First-principles data

## ZnTe(110) with a PbS(100) overlayer, lattice match 2
r²SCAN+rVV10 results
work of separation W_sep: 0.408 J/m2
minimum interfacial distance: 2.38 Å
interface dipole barrier: -1.08 eV

## C2/m BaBiO3(111) on P42/mnm MgH2(100)
r²SCAN+rVV10 results
work of separation W_sep: 1.91 J/m2
minimum interfacial distance: 0.985 Å
interface dipole barrier: -0.437 eV

## Bi2GeO5(100) with a CaF2(110) overlayer
r²SCAN+rVV10 results
work of separation W_sep: 0.620 J/m2
minimum interfacial distance: 2.35 Å
interface dipole barrier: -1.88 eV

## SrSi6N8(100) with a Ba2SnO4(001) overlayer
r²SCAN+rVV10 results
work of separation W_sep: 1.03 J/m2
minimum interfacial distance: 1.61 Å
interface dipole barrier: -2.73 eV